{"compound": "bare molybdenum(110)", "system": "reaction Mo(MeCp)(CO)2(NO) → O* + C8H7MoNO2* (Mo(MeCp)(CO)2(NO) = dicarbonyl(methylcyclopentadienyl)(nitrosyl)molybdenum) at a full inhibitor layer of bis(dimethylamino)dimethylsilane (bound by SiMe2(NMe2)2 → SiC6H17N2* + ½ H2; 2.0 per nm²), A = 1.54 nm², P = 10 Pa", "method": "transition-state theory on r2SCAN+rVV10", "remark": "not checked against measurements; a spectator ligand has slipped on or left its metal; from a constrained structure, not a true saddle; the inhibitors move aside, over an unknown barrier; the top may be a constrained point on the way into the layer; with estimated vibrations", "log10 of the net rate per site in s⁻¹ at 150 °C, ignoring competing reactions": -0.2, "log10 of the net rate per site in s⁻¹ at 250 °C, ignoring competing reactions": -0.5, "log10 of the net rate per site in s⁻¹ at 350 °C, ignoring competing reactions": -0.7}
{"compound": "HZO (HfZrO₄)", "space_group": "Pc, No. 7", "system": "Si incorporated on the Hf sublattice (SiHf), ordered alloy, lowest-energy configuration for each charge state", "method": "HSE06", "remark": "the supercell may bias an open shell's anisotropy; not checked against measurements", "∂E^f/∂ε_biax, (001) plane, tensile ε > 0, q = +1, EF = VBM [meV/%]": -102, "strain derivative of the defect formation energy under uniaxial tension along [100], charge state +1, Fermi level at the VBM [meV/%]": -60}
{"compound": "a-InGaZnO (In:Ga:Zn = 2:2:1)", "system": "O atom (neighbours Ga at 1.86 Å (which has 4 O), Ga at 1.87 Å (4 O), In at 2.17 Å (6 O)), non-defective cell, melt-quench realization 8", "method": "LAK ΔSCF on r2SCAN geometries", "remark": "not checked against measurements; a learned potential made the glass", "O 1s XPS binding energy shift vs. the mean over O atoms in the defect-free film [eV]": 0.72}
{"compound": "reaction Ti(N(CH3)2)4* → Ti(N(CH3)2)3* + N(CH3)2* on Si-terminated TiSi(210) (axes b < c < a)", "method": "RPBE//rev-vdW-DF2", "remark": "the barrier may be too low, as DFT didn't follow the whole path; the top lies below the separated reactants or products", "transition-state level on the energy profile, with the gas-phase reactant as zero [eV]": 0.55}
{"compound": "OH-terminated Si(111) (one OH per surface Si atom)", "system": "Cl atom (in ClMoO2; bonded to Mo) of the adsorbed product of the step O-H* + MoO2Cl2 → O-MoO2Cl* + HCl, θ = 0.87 nm⁻²", "method": "r2SCAN on r2SCAN+rVV10 geometries", "remark": "an idealized termination; the product may have lower forms; less sure, as electrons probably drifted into a level that the hole pulls down", "Q_Bader of Cl (final state, incl. core-hole charge) [e]": 0.13, "increase in the adsorbate's Bader electron population with the core hole (an overestimate of the charge transfer)": 0.45}
{"compound": "germanium (Ge)", "space_group": "Fd-3m, No. 227", "system": "Co on Ge's site at the 90° Shockley partial, Burgers vector 1/6⟨112⟩, line along ⟨110⟩, glide plane (111), core structure: glide set, with the double-period reconstruction, one defect per 16.1 Å of line", "method": "r2SCAN", "remark": "this method missed its lab check in Si", "defect–dislocation binding energy at midgap EF, q = -1 at the core and q = -2 in the bulk, positive for attraction [eV]": 0.71, "defect–dislocation interaction energy at defect charge q = -1, with attraction counted as positive [eV]": 0.64, "defect–dislocation interaction energy at defect charge q = -2, with attraction counted as positive [eV]": 0.64}
{"compound": "substitutional B on the Ti site 4.5 Å below the Si-terminated C49-TiSi₂(021) surface", "system": "axes a < c < b, B relaxes off the site", "method": "r2SCAN+rVV10 on rescaled rev-vdW-DF2 geometries", "remark": "the same calculation in rev-vdW-DF2 missed its lab check on pure metals; the real surface would probably be partly covered by its own adatoms; a host atom moved far off its site", "substitutional incorporation energy (B source: gaseous BH₃ minus 3/2 H₂, Ti sink: crystalline Ti) [eV]": 3.36}
{"compound": "a-SiO₂ (4.1 OH/nm²)", "system": "tricarbonyl(trimethylenemethane)ruthenium adsorbed on a full inhibitor layer of tris(dimethylamino)(methyl)silane (bound by SiMe(NMe2)3 + H* → SiC5H15N2* + C2H7N; 1.4 per nm²), less one molecule per cell,, simulation cell cross-section 1.45 nm²", "method": "ωB97M-V//r2SCAN+rVV10", "remark": "not checked against measurements; one patch of a glass that a learned potential made; the slab has a lower form", "non-dissociative adsorption energy (negative if bound) [eV]": -0.85}
{"compound": "gaseous Ni(MeCp)⁻", "system": "triplet, anion of: (methylcyclopentadienyl)nickel", "method": "r2SCAN-D4//ωB97X-D3(BJ)", "remark": "the singlet is spin-contaminated, so the true gap is probably about twice this; a ground state's spin is unsure", "relative electronic energy of the singlet (triplet = 0) [eV]": 0.16}
{"compound": "Si–Cl bond cleavage by HF₂⁻ in aqueous solution in the Si(OSiH₃)₂(OH)-Cl cluster model of SiO₂ with residual Cl", "system": "3 additional explicit water molecules, 1 M etchant, direct pathway without adduct formation", "method": "PBE0-D3(BJ)/SMD//B3LYP-D4", "remark": "this method missed its lab check", "largest free energy barrier at 25 °C measured from the reactants or any preceding minimum [kJ/mol]": 45.6, "log10 k (Eyring, per bond, k in s⁻¹, 25 °C, 1 M etchant)": 4.8}
{"compound": "an NbOI2-type monolayer of NbOCl2", "system": "at +2% strain along the metal-oxygen chain axis with the other axis held, relaxed from a polar start", "method": "HSE06 on r2SCAN+rVV10 geometries", "remark": "not checked against measurements", "2D in-plane polarisation [pC/m]": 196, "Z_eff per metal atom over its polar displacement [e]": 8.9}
{"compound": "an O vacancy near the interface of amorphous HfO2 on amorphous InGaZn4O7", "system": "1.8 Å into the amorphous InGaZn4O7 from interface 1, total charge +1, reaction: H in the O vacancy → the vacancy + H on a nearby anion", "method": "HSE06", "remark": "one path at one site in one model; the products have a lower arrangement; not checked against measurements", "reaction energy [eV]": 0.30}
{"compound": "B in place of one Si atom 1.9 Å below the Si-terminated PtSi(011) surface", "system": "axes b < a < c", "method": "BEEF-vdW on rescaled rev-vdW-DF2 geometries", "remark": "the same calculation in rev-vdW-DF2 missed its lab check on pure metals", "substitutional incorporation energy (B source: gaseous BH₃ minus 3/2 H₂, Si sink: crystalline Si) [eV]": 0.39, "impurity segregation energy, E(this site) − E(same site type 5.1 Å deep) [eV]": -0.10}
{"compound": "the aqueous cleavage of the Ge-H bond of GeH(GeH3)2-H (a cluster model of germanium) by water (helped by H3PO4)", "system": "3 further explicit waters, etchant at 1 mol/L, direct path with no adduct", "method": "ωB97M-V/SMD//B3LYP-D4", "remark": "this method missed its lab check; a structure keeps a stray imaginary mode", "free energy of the pre-reaction complex with respect to the isolated reactants at 25 °C [kJ/mol]": 23.3}
{"compound": "wurtzite gallium(III) nitride", "space_group": "P6₃mc, No. 186", "system": "H–Fe complex (Hᵢ–Fe_Ga), charge 0, spin 2, about Cs symmetry, nucleus: Ga with 4 N at 1.94 to 1.96 Å, 2.93 Å from the atom with the most spin, mean of 2 alike", "method": "HSE06", "nuclear quadrupole coupling constant (NQCC) of gallium-69 [MHz]": -3.14, "EFG asymmetry (Vxx − Vyy)/Vzz": 0.64, "spin-up minus spin-down electron count in the atom's Voronoi cell [electrons]": 0.008, "atomic s spin population ρs (PAW sphere) [electrons]": 0.002, "net p-electron spin within the atom's projector augmented-wave sphere [electrons]": 0.003, "d-projected spin magnetization within the atom's PAW sphere [electrons]": 0.004}
{"compound": "F atom transfer from adsorbed AlH(CH₃)F to the Al-terminated RuAl(100) surface, leaving AlH(CH₃)*", "method": "RPBE//rev-vdW-DF2", "remark": "this method puts whole depositions too far uphill", "reaction energy at infinite separation of the adsorbed species [eV]": 0.64}